Computed values

## antipolar orthorhombic (Pbca) Hf0.5Zr0.5O2 with Bi on 18.8% of the cation sites and compensating vacancies on 4.69% of the O sites, stress-free, one quasi-random Hf13Zr13Bi6O61 cell
r2SCAN+rVV10 results
mean Bader net atomic charge on bismuth: 1.96 e
mean Bader net atomic charge on hafnium: 2.72 e
mean Bader net atomic charge on zirconium: 2.68 e
mean Bader net atomic charge on oxygen: -1.34 e